Calculated properties

1. ordered LaZn1.5Hg2.5 in C2: r2SCAN meta-GGA Hg-site bond distance averaged over the first neighbor shell 2.796 angstrom
2. Cd5Hg2STe6 in Cm: r2SCAN meta-GGA Hg-site bond distance averaged over the first neighbor shell 2.791 angstrom